Crystal; Space group; System; Method; Remark; Result
Be2Sn2P3Bi; P1; -; HSE06; -; V/N 22.0 A^3/atom
La2Pd2Au3; C2/m; -; PET-OMAD-S (machine-learned potential); -; "modulus of rigidity (Hill average) 27.75 GPa; Hill-averaged Young's modulus 76.13 GPa; νH 0.371; longitudinal sound velocity vl (polycrystalline) 3.342 km/s; aggregate shear-wave velocity VS 1.512 km/s; Debye characteristic temperature from elastic data 183.6 K"
CsK2CoO2; I4/mmm, no. 139; neutral cesium self-interstitial (Cs_i), 30-atom cell, μi = μi(pure element); r2SCAN; -; energy of formation 3.51 eV
ScAlTa2O8; Cmmm; (010) surface, 10.1 Å film; PBEsol; -; E_surf 0.54 J m-2
CdHg2S3; I-4m2, no. 119; -; r2SCAN; -; "computed maximum bandgap in the neighbourhood of the Fermi energy 0.333 eV; computed ε(lowest unoccupied) − ε(highest occupied) 0.333 eV"
Rb2PdO2; Cmc2_1, no. 36; cesium incorporated on the rubidium sublattice (Cs_Rb) (4-fold site), substituted fraction x = 1/12; HSE06; -; substitution energy E_sub 0.27 eV
CaZn2Bi2; P-3m1, no. 164; (10-11)-oriented surface, film 10.4 angstroms in thickness; LDA; -; valence band maximum below the vacuum level 4.10 eV
BaZrN2; P4/nmm, no. 129; (100)-oriented surface, film 6.2 angstroms in thickness; HSE06; -; "⟨dNN⟩ 2.181 angstrom; z_max − z_min of the slab's atomic positions 4.079 angstrom; shortest interatomic distance 1.940 angstrom"
CuAgZnSiSe2Te2; C2, no. 5; -; PET-OMAD-S (machine-learned potential); -; compression modulus 57 GPa
Au2Cu8Si; -; (100) film, thickness: approx. 13 Å, indexing: ordered cell; HSE06; -; workfunction 4.51 eV
Hf3Zn2; P4/mmm; (101) surface, 6.3 Å film; WC; doubtful: it includes the strain energy of another functional's geometry; E_surf 2.30 J m-2
Co5Cu2; R-3m; -; MEAM (force field); -; compression modulus 194 GPa